[HSE06] LiF2 in Pnnm: theoretical band gap = 4.05 eV
[DD-r2SCANH with spin-orbit coupling] trigonal As₈SbSi₂Te₆Y in P3: theoretical band gap = 1.56 eV
[HSE06] trigonal Ca₆Lu₂O₉ in P3̄m1: theoretical band gap = 5.20 eV
[HSE06] Ca2LuSbO6 in P21/c: theoretical band gap = 5.66 eV
[r2SCAN] monoclinic S₆SbSc₃ in C2/m: theoretical band gap = 1.69 eV
[HSE06] trigonal Ni₆O₉V₂ in P3̄1c: theoretical band gap = 2.88 eV
[HSE06+D3] monoclinic Cd₅ClHS₅ in Pm: theoretical band gap = 2.47 eV
[HSE06] orthorhombic GaGd₂O₇Ta in Imma: theoretical band gap = 4.55 eV
[HSE06] monoclinic calcium tetrafluoroborate in P2₁/c: theoretical band gap = 10.75 eV
[HSE06] monoclinic GeMgNa₂O₄ in Pc: theoretical band gap = 5.16 eV
[r2SCAN] trigonal Os₃Si₂Ti in P3̄m1: theoretical band gap = 0.45 eV
[r2SCAN] cubic N₃Nb₂ in Ia3̄: theoretical band gap = 0.00 eV
[HSE06] tetragonal Ba₃F₃Hf₃O₈Rb in P4/nmm: theoretical band gap = 5.04 eV
[HSE06] cubic CdHg₃Te₄ in P4̄3m: theoretical band gap = 0.33 eV
[HSE06] rhombohedral CaO₃Po in R3c: theoretical band gap = 4.03 eV
[r2SCAN] tetragonal BaLaSSc₂Si₂Th in P4/nmm: theoretical band gap = 0.00 eV
[HSE06] orthorhombic BeS₃Zn₂ in Cmc2₁: theoretical band gap = 4.07 eV
[HSE06] rhombohedral magnesium metavanadate in R3̄: theoretical band gap = 3.93 eV
[HSE06] CuIn4Nb5O20 in P-1: theoretical band gap = 1.84 eV
[HSE06] trigonal RhS₁₄Ti₃V₄ in P3: theoretical band gap = 0.47 eV
[r2SCAN+rVV10] rhombohedral Ge₃SnTe₄ in R3m: theoretical band gap = 0.10 eV
[HSE06] monoclinic As₂CdMgSeSr₂ in P2/m: theoretical band gap = 1.86 eV
[r2SCAN] Ru7IrB16 in Imm2: theoretical band gap = 0.00 eV
[HSE06] triclinic Ca₆Co₄Li₂Mg₂MnO₃₂Si₈Y in P1: theoretical band gap = 1.32 eV